Task: estimate the HSE06-D3(BJ)//r2SCAN+rVV10 result for the etch step (*O)3Si(OSi(CH3)3) + HF(g) + HF(g) → (*O)3SiF + HF(g) + Si(CH3)3(OH)(g) (HF replacing OSi(CH3)3, with a second HF as the proton's relay) on a-SiO2 slab with a trimethylsilyloxy surface density of 2.1/nm² and a surface OH density of 2.1/nm² (at the Si that starts bonded to O at 1.59, O at 1.61, O at 1.65 and O at 1.65 Å, whose 1.59 Å bond breaks, 1.45 nm² cell) (remark: r2SCAN+rVV10 missed its lab check on barriers; one patch of a glass that a learned potential made; one site of one small amorphous model).
Answer: reaction barrier measured from the adsorbed initial state 1.03 eV, barrier height relative to the separated reactants 0.15 eV and maximum energy increase from any state to any later state along the reaction path, counting desorption 1.13 eV

Q: What does HSE06-D3(BJ)//r2SCAN+rVV10 with a CCSD(T) cluster correction give for the etch step (*Ge)SiH(OH)2 + H2O(g) → *GeH + SiH(OH)3(g) (H2O breaking the last Si-Ge back bond) on slab of Ge(111) whose top-layer atoms are each capped with one H (1.25 nm² cell) (remark: r2SCAN+rVV10 missed its lab check on barriers)?
A: The reaction barrier measured from the adsorbed initial state is 1.20 eV, the barrier height relative to the separated reactants is 0.83 eV and the reverse activation barrier with respect to the adsorbed final state is 1.82 eV.